DFT results

TiSe5 in Cmcm by rev-vdW-DF2 -> formation energy -0.58 eV/atom